Compound & Case & Functional & Remark & Result \\
\hline
Si–N bond-breaking reaction of the SiCN model cluster Si(CH3)(NH2)2-NHSiH3 with HO2⁻ (O–O bond retained) in water & 3 extra explicit H2O, [etchant] = 1 M, associative pathway & LC-ωPBE-D3(BJ)/SMD//B3LYP-D4 & this method missed its lab check & Gibbs free energy of the reactant complex relative to the separated reactants at 25 °C 12.8 kJ/mol; Gibbs free energy change at 25 °C from the separated reactants to transition state 1 (Si-O bond-forming step) 44.0 kJ/mol; Gibbs free energy of the first intermediate (adduct) relative to the separated reactants at 25 °C 44.3 kJ/mol; ΔG(separated reactants → TS2) at 25 °C (H transfer) 65.4 kJ/mol; Gibbs free energy change from the separated reactants to the second intermediate, an adduct, at 25 °C 63.5 kJ/mol; G(product complex) − G(separated reactants) at 25 °C -9.9 kJ/mol \\
aqueous cleavage of the Si-H bond of Si(OH)-H on an edge of a ten-atom cage cut from silicon and capped with H, as on a (100) face (a cluster model of silicon) by OH⁻ with N(CH3)4⁺ & microsolvated by 3 additional H2O, c(preassociated etchant) = 1 mol/L, associative path & LC-ωPBE-D3(BJ)/SMD//B3LYP-D4 & this method missed its lab check & Gibbs free energy of the reactant complex relative to the separated reactants at 25 °C -18.7 kJ/mol; Gibbs free energy change at 25 °C from the separated reactants to transition state 1 (Si-O bond-forming step) 28.7 kJ/mol; ΔG(separated reactants → intermediate adduct) at 25 °C 8.8 kJ/mol; ΔG_TS2 (Si-H breaking + H transfer, T = 25 °C, relative to the free reactants) 32.2 kJ/mol; G(product complex) − G(separated reactants) at 25 °C -91.2 kJ/mol \\